the transition state for diffusion of N into the stepped Ru(10-15) surface, the most weakly bound atom of an adsorbed layer of 9.9 N atoms/nm² (10 per cell), with the others left on the surface, between its most stable site up to 2.15 Å deep and that 2.15 to 4.3 Å deep | rev-vdW-DF2 | height of N above the clean surface's top atoms: -1.66 Å | distance from N to the nearest Ru: 1.87 Å | distance from N to the nearest other N of the layer: 2.87 Å | Bader charge of N: -0.95 e